formula & system & theory & remark & quadrupole interaction constant C_Q of the ⁷¹Ga nucleus [MHz] \\
\hline
melt-quenched amorphous InGaZnO$_4$ (quench rate 270 K/ps) & Ga atom (bonded to 4 O; 3.49 Å from the defect) at interstitial H (charge -1; as H on metal; nearest metals Zn at 1.7 Å, In at 1.8 Å, Zn at 2.9 Å, Ga at 3.2 Å and In at 3.4 Å) & LAK on r²SCAN geometries & such values missed their lab check; a learned potential made the glass; usually not the lowest form at this charge; includes a lasting rearrangement of the glass; the sign means little, as η is near 1 & 10.5 \\